First-principles data

Formula & System & Theory & Remark & Isotropic hf interaction constant a of ⁶⁹Ga [MHz] & Ga-69 dipolar hyperfine constant A$_{dip}$ (A∥ = A$_{iso}$ + 2A_dip) [MHz] \\
\hline
hexagonal gallium nitride & pair made of substitutional arsenic on the nitrogen site and a nitrogen vacancy, charge 0, spin 1/2, about Cs symmetry, nucleus: Ga with 4 N at 1.94 to 1.96 Å, 5.56 Å from the atom with the most spin, mean of 2 alike & r2SCAN on HSE06 geometries & the isotropic part lacks core polarization; in a test radical the isotropic part was over 25% off the all-electron value & 39.8 & 1.78 \\